DFT results

| crystal | system | method | remark | desorption energy of the volatile etch product [eV] |
|---|---|---|---|---|
| CuCl (110) surface | reaction Cu(CNCH3)2* + Cl* → Cu vacancy + CuCl(CNCH3)2(g) at a top Cu atom (originally bonded to 3 Cl), simulation cell with a 1.60 nm² cross-section parallel to the surface | r²SCAN+rVV10 | not checked against measurements; the whole slab distorted, so it may not be the real surface | 2.60 |